DFT results

Calculations on triclinic LiMnO(AsO₄) in P-1 (evaluated at temperature T = 600 K) with r²SCAN+U yield a frequency below which heat is carried (50%) of 88 cm-1 and a frequency below which heat is carried (90%) of 448 cm-1.
With r2SCAN, we obtain for La2CuN2F2 in I4/mmm (at 300 K) a frequency below which heat is carried (50%) of 72 cm-1 and a frequency below which heat is carried (90%) of 232 cm-1.
Calculations on melanothallite (Cu₂OCl₂) (evaluated at temperature T = 600 K) with r2SCAN yield a frequency below which heat is carried (50%) of 47 cm-1 and a frequency below which heat is carried (90%) of 181 cm-1.
With r2SCAN, we obtain for CdC2O4 in P21/c (at 300 K) a frequency below which heat is carried (50%) of 57 cm-1 and a frequency below which heat is carried (90%) of 129 cm-1.
With r²SCAN+rVV10, we obtain for rhombohedral MnSnTe₂ in R-3m (evaluated at temperature T = 300 K) a frequency below which heat is carried (50%) of 50 cm-1 and a frequency below which heat is carried (90%) of 98 cm-1.
With r2SCAN, we obtain for orthorhombic La₂(CN₂)NCl in Cmmm (evaluated at temperature T = 300 K) a frequency below which heat is carried (50%) of 62 cm-1 and a frequency below which heat is carried (90%) of 215 cm-1.
With r2SCAN, we obtain for monoclinic Cu₂MgSiSe₂S₂ in C2 (evaluated at temperature T = 300 K) a frequency below which heat is carried (50%) of 31 cm-1 and a frequency below which heat is carried (90%) of 63 cm-1.
Calculations on orthorhombic TaRh₂ in Pnma (evaluated at temperature T = 300 K) with r2SCAN yield a frequency below which heat is carried (50%) of 69 cm-1 and a frequency below which heat is carried (90%) of 163 cm-1.
With r²SCAN+U+rVV10, we obtain for triclinic Fe₂(C₂O₄)(HPO₄)₂·2H₂O in P-1 (evaluated at temperature T = 300 K) a frequency below which heat is carried (50%) of 54 cm-1 and a frequency below which heat is carried (90%) of 188 cm-1.
Calculations on orthorhombic CuScSnS₄ in Imma (evaluated at temperature T = 300 K) with r2SCAN yield a frequency below which heat is carried (50%) of 39 cm-1 and a frequency below which heat is carried (90%) of 105 cm-1.
With r2SCAN, we obtain for monoclinic AuO in C2/c (evaluated at temperature T = 300 K) a frequency below which heat is carried (50%) of 63 cm-1 and a frequency below which heat is carried (90%) of 161 cm-1.
With r2SCAN, we obtain for Sr2CuZn2P3 in P63/mmc (at 300 K) a frequency below which heat is carried (50%) of 69 cm-1 and a frequency below which heat is carried (90%) of 113 cm-1.
With r²SCAN+U, we obtain for monoclinic Fe(PO₄)F in C2/c (evaluated at temperature T = 300 K) a frequency below which heat is carried (50%) of 69 cm-1 and a frequency below which heat is carried (90%) of 221 cm-1.
Calculations on 3R-WS₂ in R3m (evaluated at temperature T = 600 K) with r²SCAN+rVV10 yield a frequency below which heat is carried (50%) of 109 cm-1 and a frequency below which heat is carried (90%) of 142 cm-1.
Calculations on LiRuF6 in R-3 (at 300 K) with r2SCAN yield a frequency below which heat is carried (50%) of 54 cm-1 and a frequency below which heat is carried (90%) of 208 cm-1.
Calculations on monoclinic Mg₂MnSc₂S₆ in C2/m (evaluated at temperature T = 600 K) with r2SCAN yield a frequency below which heat is carried (50%) of 56 cm-1 and a frequency below which heat is carried (90%) of 268 cm-1.
Calculations on hexagonal AgCuFe₂O₄ in P-6m2 (evaluated at temperature T = 600 K) with r²SCAN+U yield a frequency below which heat is carried (50%) of 86 cm-1 and a frequency below which heat is carried (90%) of 225 cm-1.
With r2SCAN, we obtain for triclinic Rb₂Li₂GeO₄ in P-1 (evaluated at temperature T = 300 K) a frequency below which heat is carried (50%) of 42 cm-1 and a frequency below which heat is carried (90%) of 216 cm-1.
With r2SCAN, we obtain for hexagonal Cs₂SnGe₃O₉ in P6₃/m (evaluated at temperature T = 300 K) a frequency below which heat is carried (50%) of 39 cm-1 and a frequency below which heat is carried (90%) of 186 cm-1.
With r²SCAN+U, we obtain for CuNiFe4O8 in C2/m (at 600 K) a frequency below which heat is carried (50%) of 71 cm-1 and a frequency below which heat is carried (90%) of 189 cm-1.
With r2SCAN, we obtain for Cu2InBS4 in I-4 (at 600 K) a frequency below which heat is carried (50%) of 48 cm-1 and a frequency below which heat is carried (90%) of 69 cm-1.
Calculations on Ti2Sn3O10 in Cmm2 (at 600 K) with r2SCAN yield a frequency below which heat is carried (50%) of 98 cm-1 and a frequency below which heat is carried (90%) of 270 cm-1.
With r²SCAN+U, we obtain for rhombohedral FeRhF₆ in R-3 (evaluated at temperature T = 600 K) a frequency below which heat is carried (50%) of 73 cm-1 and a frequency below which heat is carried (90%) of 192 cm-1.
Calculations on tetragonal AgMgAsO₄ in I-4 (evaluated at temperature T = 300 K) with r2SCAN yield a frequency below which heat is carried (50%) of 35 cm-1 and a frequency below which heat is carried (90%) of 244 cm-1.